r2SCAN+rVV10//rev-vdW-DF2 run on the reaction Rh(hfac)* + O* → Rh* + CF3C(O)2CHC(CF3)O* on Rh(111), hfac: hexafluoroacetylacetonate (remark: this method puts whole depositions too far uphill; the slab's lower magnetic state isn't used) finished: reaction energy relative to isolated adsorbed species, without coadsorbate interactions = 0.90 eV
r2SCAN+rVV10 run on otherwise hydrogen-saturated 2×1 silicon (001) surface, loss peak (mostly the symmetric Ge-H stretch of GeH3 bonded to Ge) in the infrared difference spectrum (after less before, reacting groups only, field normal to the surface, 20 cm-1 line width) of the step GeH3* → GeH* + H2(g) (at the two atoms of one dimer (Ge-GeH3 and Ge-H)), 2.4 nm² supercell (remark: the product may have lower forms) finished: harm. freq. = 2125 cm⁻¹
PBE0-D3(BJ) run on gaseous In(Me-amd), Me-amd: N,N'-dimethylacetamidinato finished: shortest In-N bond in the coordination sphere of the central atom = 2.311 Å, longest In–N distance from central atom to ligand = 2.317 Å, intrinsic atomic orbital charge on the central In = 0.39 e, Q_Bader of the central In = 0.65 e
r2SCAN+rVV10 run on amorphous Si3N4 with 4.3 NH2 and 4.3 NH per nm², band of the rock of NH2 bonded to Si (the lower in wavenumber of 2 such; 4 modes per cell), 1.2 nm² cell (remark: such values missed their lab check in r2SCAN+rVV10; one small patch, and a learned potential made the glass) finished: ω_harm (lowest mode of the band) = 862 cm⁻¹, highest harmonic frequency in the band = 891 cm⁻¹, harmonic frequency (E ⊥ surface) = 867 cm⁻¹, harmonic vibrational frequency (E ∥ surface) = 875 cm⁻¹
harmonic transition-state theory on r2SCAN+rVV10//rev-vdW-DF2 run on SiH₂Cl(a) → SiH₂(a) + Cl(a) on the Ru(0001) facet (remark: the same calculation in rev-vdW-DF2 missed its lab check on barriers) finished: log10 of the forward rate constant in s⁻¹ at 200 °C = 8.9, log10 of the forward rate constant in s⁻¹ at 300 °C = 9.5, log10 of the forward rate constant in s⁻¹ at 400 °C = 10.0, log₁₀(k_−1/s⁻¹), reverse step, per site with θ = 1 for each reacting adsorbate, T = 300 °C = 5.1
hybrid DFT (HSE06) run on polar orthorhombic (Pca21) HfO2 with Y on 12.5% of the cation sites, Ti on 6.25% of the cation sites and compensating vacancies on 3.12% of the O sites, stress-free, one quasi-random Hf26Y4Ti2O62 cell, single domain, axis 1 the long one and 3 along the polarization as counted from fluorite (remark: not checked against measurements; the polar phase is strongly distorted) finished: piezoelectric tensor component d33 = -0.8 pm/V, piezoelectric tensor component d31 = -1.8 pm/V, piezoelectric tensor component d32 = -0.6 pm/V, piezoelectric tensor component d15 = -0.1 pm/V, piezoelectric tensor component d24 = 8.1 pm/V, d33,f piezo coefficient of a clamped thin film (c-axis direction) = -1.44 pm/V
r2SCAN on HSE06 geometries run on 4H-SiC in P63mc, O on C's site next to interstitial F, 4H polytype, charge 0, spin 1/2, on the quasi-cubic site of C, about Cs symmetry, nucleus: Si with 4 C at 1.89 to 1.90 Å, 3.3 Å from the atom with the most spin (remark: the isotropic part lacks core polarization) finished: ²⁹Si isotropic hyperfine coupling constant = -90.9 MHz, A_dip(²⁹Si) (A∥ = A_iso + 2A_dip) = -2.19 MHz
r2SCAN-D4//ωB97X-D3(BJ) run on gaseous RuH2F⁺, quintet, rearranged, cation of: fluorodihydridoruthenium (remark: the singlet is spin-contaminated, so the true gap may differ much) finished: E_el(S = 0) − E_el(S = 2) = 0.58 eV
HSE06-D3//r2SCAN+rVV10 run on CF₂ on AlN(0001) terminated by a 3:1 mix of NH₂ and NH₃ on the top Al atoms, associative (non-dissociative) adsorption at 1.00 nm⁻² (remark: not checked against measurements; the slab has an unscreened polarization field; at best metastable, as a reacted form is lower in r2SCAN+rVV10) finished: E_ad (negative values indicate attraction to the surface) = -0.16 eV
optB88-vdW//rev-vdW-DF2 run on Al(iPr-amd)(C2H5)2 adsorbed on Al-terminated θ-CuAl2(001), iPr-amd: N,N'-diisopropylacetamidinate (remark: the same calculation in rev-vdW-DF2 missed its lab check on binding energies) finished: ΔG_ads (harmonic approximation, 200 °C, 10 Pa) = 0.58 eV, ΔG_ads (harmonic approximation, 300 °C, 10 Pa) = 0.95 eV, ΔG_ads (harmonic approximation, 400 °C, 10 Pa) = 1.32 eV
transition-state theory on r2SCAN+rVV10 run on amorphous WO3 with 4.1 OH per nm² (a model of tungsten's native oxide), reaction [C4H10O3P]* + Ru(tmm)(CO)3 → [C4H10O3P]Ru(tmm)(CO)2* + CO (Ru(tmm)(CO)3 = tricarbonyl(trimethylenemethane)ruthenium) at a full inhibitor layer of butylphosphonic acid (bound by BuPO3H2 + OH* → PC4H10O3* + H2O; 1.4 per nm²), 1.46 nm² cell, gas at 10 Pa (remark: not checked against measurements; a structure isn't fully relaxed; from a constrained structure, not a true saddle; its electronic state is in doubt; may be too low, as electrons probably enter the slab's coarsely sampled conduction band; one patch of a glass that a learned potential made; with estimated vibrations) finished: log10 of the net rate per site in s⁻¹ at 150 °C, for this reaction in the absence of competing ones = -18.3, log10 of the net rate per site in s⁻¹ at 250 °C, for this reaction in the absence of competing ones = -15.0, log10 of the net rate per site in s⁻¹ at 350 °C, for this reaction in the absence of competing ones = -12.7
HSE06 on r2SCAN geometries run on In-Ga-O in the amorphous phase (In:Ga at. ratio 1:5), Ga atom (neighbours O at 1.85, 1.85, 1.89 and 2.19 Å; H at 1.69 Å; nearest metal Ga at 2.96 Å; 1.69 Å from the defect) at an O vacancy holding one H (charge 0; as H on metal; the missing O was bonded to 3 Ga; nearest metals Ga at 1.9 Å, Ga at 1.9 Å, Ga at 2.0 Å, Ga at 3.1 Å and Ga at 3.6 Å) (remark: not checked against measurements; a learned potential made the glass; this method's Ga and In couplings were 30 to 70% too small in two measured radicals; the isotropic part lacks core polarization; this form is never the stable one in HSE06) finished: ⁶⁹Ga Fermi-contact hyperfine constant = 156 MHz, smallest-magnitude principal value of the ⁶⁹Ga hyperfine tensor = 148 MHz, ⁶⁹Ga hyperfine principal value (intermediate in magnitude) = 149 MHz, largest-magnitude ⁶⁹Ga A-tensor principal component = 172 MHz
CCSD(T)//ωB97X-D3(BJ) run on dissociative electron capture by gaseous GeCl₂(NH₂)₂ to form the GeCl₂(NH₂)⁻ anion and neutral NH₂ (remark: not checked against measurements) finished: 0 K thermochemical threshold energy = 0.60 eV
DFT (PBEsol) run on RhTi₂ in No. 139 finished: cell length a = 3.0332 Å, unit-cell edge length c = 9.6863 Å [experiment: a = 3.078, c = 9.882 Å (MoSi2 type)]
LAK on r2SCAN geometries run on InGaZnO₄ (amorphous, low density, 5.53 g/cm³), In atom (neighbours O at 2.04, 2.15, 2.17, 2.21 and 2.26 Å; nearest metal In at 3.07 Å; 4.82 Å from the defect) at an O vacancy (charge +1; the missing O was bonded to 1 In and 2 Ga; nearest metals Ga at 1.7 Å, In at 1.8 Å, Ga at 2.5 Å, Zn at 3.4 Å and In at 3.4 Å) (remark: a learned potential made the glass; this form is never the stable one in HSE06) finished: s-orbital spin population in the atom's PAW sphere = 0.004 electrons, p-projected spin density integrated over the atomic PAW sphere = 0.004 electrons, d-orbital spin population in the atom's PAW sphere = 0.001 electrons
r2SCAN ΔSCF on r2SCAN+rVV10 geometries run on hydroxylated α-Al2O3(0001), with 15.3 bridging OH per nm², F atom (bonded to Ti; accepting 2 H bonds from O; one of 2 alike) of intact adsorbed TiF4, coverage 0.73 per nm² (remark: not checked against measurements) finished: F 1s core-level shift with respect to Ti-bound F in gaseous TiF₄ = -3.72 eV, initial-state contribution to the F 1s core-level shift relative to F bonded to Ti in gas-phase TiF₄ = -2.53 eV, F 1s final-state shift (screening part only) vs. Ti-bonded F in TiF₄(g) = -1.19 eV
rev-vdW-DF2 run on one Cl atom filling a single Ni vacancy 4.0 Å beneath the Ni/Si-terminated (111) facet of NiSi, b < a < c setting, Cl relaxes off-site (remark: this method missed its lab check on pure metals; metastable, as a structure with a displaced host atom lies over 1 eV lower) finished: substitution energy with Cl referenced to HCl(g) − ½ H₂(g) and Ni to ferromagnetic bulk Ni = 4.81 eV
DFT (r2SCAN) run on defect complex V_O + 2 H near the heterointerface of an amorphous HfO₂ film on amorphous In₂O₃, 5.4 Å from interface 1 on the amorphous HfO₂ side (remark: one site in one model; a nearby site is lower; a lower state of another sort isn't counted; a lower structure may be missing; the passivant doesn't stay bonded at the defect; not checked against measurements) finished: reaction energy for defect passivation using H₂ molecules as source or sink of atoms, Fermi level at the middle of the amorphous In₂O₃ band gap (exothermic negative) = -2.83 eV
r2SCAN+rVV10 run on Si2Cl6 adsorbed on chlorinated monoclinic HfO2(-111), with 2.3 terminal Cl and 6.9 bridging Cl per nm², coverage 0.76 per nm², intact finished: adsorbate net charge from Bader analysis = 0.00 e, VL shift upon adsorption = 0.01 eV
PW6B95-D3(BJ)//ωB97X-D3(BJ) run on reactant complex of the gas-phase oxidative addition Ir(acac)(CO) + HCl → IrH(acac)Cl(CO), singlet; acac: acetylacetonate (remark: not checked against measurements) finished: ΔH_298 with respect to the isolated reactants = -96.6 kJ mol⁻¹
a collision-limit estimate on ωB97M-V//PBE0-D3(BJ) run on the gas-phase reaction Mo(iPr)F5 → MoF5 + iPr (remark: not checked against measurements) finished: log10 of the upper-bound first-order rate constant (s⁻¹) in the high-pressure limit at 200 °C = 9.5, log10 of the upper-bound first-order rate constant (s⁻¹) in the high-pressure limit at 300 °C = 11.4, log10 of the upper-bound first-order rate constant (s⁻¹) in the high-pressure limit at 400 °C = 12.6
rev-vdW-DF2 on r2SCAN+rVV10 geometries run on amorphous SiBCN network in which 8% of the atoms are hydrogen (simulation cell Si₂₈B₂₄N₅₄C₈H₁₀), reaction B-C + NH3 → B-NH2 + H-C of one molecule with one B-C bond, for a single B–C bond of 1.55 Å chosen as representative, the attacked B having 2 N and 1 C nearest neighbours and the leaving C having 2 B and 2 Si, at 99°, 111° and 118° to the bond (remark: barely checked against measurements; the glass is a bond-switching model; this glass's gap and easiest reactions may be those of defects; probably about 0.2 eV too low, to judge by coupled cluster on molecules) finished: energy of the activated complex relative to the free gas and the bare glass = 1.59 eV
ωB97X-D3(BJ) run on gaseous Zn(SiH3)2⁺, doublet, cation of: bis(silyl)zinc finished: energy of zero-point vibrations = 1.314 eV
DFT (r2SCAN) run on interstitial Y in a-SiCN:H with 39 at.% H, in charge state +1, mean value across supercells (remark: the glass is a bond-switching model) finished: QTAIM charge of Y at the start of migration = 2.07 e, total spin moment at the initial state (IS) of the hop = 0 Bohr magnetons, first-neighbor distance of Y at the starting point of the migration path = 2.11 Å, host strain energy at the start of the migration path = 6.02 eV
r2SCAN+rVV10 run on fluorosilicate glass (SiOF) with 7 atomic percent fluorine (model composition Si₃₆F₈O₆₈), one HCl molecule, at the bottleneck of one simulation cell, within a ring of 11 Si and 11 O, centered 1.74 Å from the nearest atom of the unperturbed glass, shortest contact H···O 1.82 Å (remark: the glass is a bond-switching model) finished: jump distance = 2.7 Å, maximum net host-atom displacement Δr_max for the jump = 1.6 Å, activation energy for that single hop out of the shallower well (coarser computational settings) = 0.24 eV, single-hop migration barrier from the deeper site (coarser settings) = 0.32 eV
optB88-vdW//rev-vdW-DF2 run on oxygen transfer to the surface (MoO₂* → MoO* + O*) on tetragonal MoSi₂(112) with Si termination and an initial Si adatom density of 16.9 nm⁻², 1.24 nm² surface supercell (remark: the same calculation in rev-vdW-DF2 missed its lab check on clean surfaces' barriers; the layer has a lower arrangement that the search missed; the barrier may be far too high, as the path may not begin at the reactant's lowest pose; the surface itself rearranges; counts from the reactant's rearranged layer; the clean surface was searched harder than the layer; no saddle was found on the path) finished: E_max(covered) − E_max(clean) along the proposed path, each referenced to the gas = -0.07 eV
r2SCAN+rVV10 on rescaled rev-vdW-DF2 geometries run on subsurface interstitial F under the Si-terminated CoSi2(111) surface, 2.0 F atoms/nm², most stable site 2.58 to 5.16 Å deep (remark: the same calculation in rev-vdW-DF2 missed its lab check on pure metals; the thin clean slab is slightly more stable with its upper planes slid) finished: absorption energy E_abs of F referenced to HF(g) − 1/2 H₂(g) (negative when exothermic) = 2.66 eV, E_rel with respect to F_ads = 3.91 eV
DFT (r2SCAN) run on amorphous In-Ga-Zn oxide (In:Ga:Zn = 4:2:3), In atom (neighbours O at 2.07, 2.09, 2.11 and 2.18 Å; nearest metal Zn at 3.25 Å; 2.33 Å from the defect) at an O vacancy (charge +1; the missing O was bonded to 1 In, 1 Ga and 1 Zn; nearest metals Ga at 1.7 Å, In at 2.3 Å, Zn at 2.4 Å, In at 2.9 Å and Zn at 3.2 Å) (remark: a learned potential made the glass; it may ionize in a larger cell; this form is never the stable one in HSE06) finished: s-orbital spin population in the atom's PAW sphere = 0.010 electrons, p-projected spin density integrated over the atomic PAW sphere = 0.006 electrons, d-orbital spin population in the atom's PAW sphere = 0.005 electrons
rev-vdW-DF2 run on NO adlayer on the Al/Sc-terminated Al₃Sc(111) surface, 1.16 nm² surface supercell (remark: not checked against measurements; at best metastable in rev-vdW-DF2) finished: coverage-averaged adsorption energy at 6.9/nm², per adsorbate, negative when stable = -2.80 eV
r2SCAN+rVV10 run on In-substituted wurtzite AlN (25% of all cation sites) with substitution limited to every second c-plane cation layer, monodomain state, Al₃₆In₁₂N₄₈ cell at its equilibrium lattice parameters finished: clamped-ion term e33^(0) = -0.57 C m⁻², e33^int = 1.75 C m⁻², clamped-ion elastic constant C33 = 445 GPa
r2SCAN+rVV10 run on P42/nmc tetragonal ZrO₂ containing 6.25% barium and 6.25% molybdenum on the metal sites, cell and ions relaxed to zero stress, single Zr₂₈Ba₂Mo₂O₆₄ SQS cell (remark: not checked against measurements; the tetragonal cell is distorted, and is tetragonal only on average) finished: short lattice constant of the pseudocubic cell = 5.139 Å, middle pseudocubic lattice parameter = 5.170 Å, long-axis lattice parameter of the pseudocubic cell = 5.249 Å
r2SCAN molecular dynamics run on pristine tungsten (100) surface, one impact of a neutral 25 eV He atom, normal impact, aim point at in-plane distances of 1.41 and 1.74 Å from two outermost-layer W atoms, sample at 0 K, depths referenced to the topmost host atom, negative outward (remark: one trajectory, not a mean) finished: distance of the incident particle from the nearest target atom 12.4 fs into the simulation = 1.17 Å, distance of the incident particle from the nearest target atom 13.4 fs into the simulation = 1.07 Å, distance of the incident particle from the nearest target atom 21.9 fs into the simulation = 1.22 Å, distance of the incident particle from the nearest target atom 29.8 fs into the simulation = 1.84 Å, distance of the incident particle from the nearest target atom 34.1 fs into the simulation = 2.47 Å, distance of the incident particle from the nearest target atom 40.3 fs into the simulation = 3.70 Å